Calculated properties

crystal; system; functional; work function φ [eV]
anti-CdI2-type Ti2O; (10-11) face, 11.4 Å film; AM05+U; 3.33